Simulation summary

Compound  Symmetry  System  Method  Result
Ir3Au  Cmmm  -  r2SCAN+SOC  density of states within about 0.2 eV of the Fermi level 1.322 states/eV per atom; mean Fermi velocity 3.271 10⁵ m/s
LaNiCuZn  #160  in the YNiCuZn lattice  BEEF-vdW  density of states within about 0.2 eV of the Fermi level 0.599 states/eV per atom; mean Fermi velocity 4.386 10⁵ m/s
Ba2Ag2Al  #71  in the Sr2Ag2Al lattice  DFT-HSE06  density of states within about 0.2 eV of the Fermi level 0.574 states/eV per atom
AuAgIn4  #10  in the AuAgSn4 lattice  optB86b-vdW  density of states within about 0.2 eV of the Fermi level 0.381 states/eV per atom